## PdPtAuTa (No. 119)
SevenNet-0 (machine-learned potential) results
VRH shear modulus G: 50.35 GPa
modulus of elasticity (Hill average): 141.2 GPa
elastic tensor component C11: 278.6 GPa
elastic tensor component C12: 231.9 GPa
elastic tensor component C13: 207.7 GPa
elastic tensor component C33: 317.9 GPa

## InZr₂N (No. 194), +1.5% equibiaxial strain in (0001)
HSE06 results
remark: without LO-TO splitting
maximum zone-center phonon frequency (no LO-TO splitting): 507 1/cm

## ZnO (No. 156)
r2SCAN results
lowest optical-branch frequency at the BZ center (negative for an imaginary mode): 38.05 1/cm

## Cd3As2O8 (P-1)
r2SCAN results
electron effective mass: 0.31 m_e